| Formula | System | Method | Remark | Arrhenius activation energy of the reaction from the adsorbed state at 250 °C [eV] | Decadic logarithm of the rate coefficient in s⁻¹ for reaction out of the adsorbed state at 250 °C | log10 of the reactive uptake coefficient at 250 °C |
|---|---|---|---|---|---|---|
| amorphous Si3N4 with 4.3 NH2 and 4.3 NH per nm² | reaction N-H* + HfCp(NMe2)3 → N-Hf(C5H5)(NMe2)2* + HNMe2 (HfCp(NMe2)3 = (cyclopentadienyl)tris(dimethylamido)hafnium) at a full inhibitor layer of acetylacetone (enol) (bound by Hacac + NH2* → C5H7O2* + NH3; 3.4 per nm²), less one molecule per cell,, 1.16 nm² cell, gas at 10 Pa | transition-state theory on ωB97M-V//r2SCAN+rVV10 | not checked against measurements; from a constrained structure, not a true saddle; its edge-sharing tetrahedra may be unusually reactive; one patch of a glass that a learned potential made; the slab has a lower form; with estimated vibrations | 2.01 | -8.3 | -18.4 |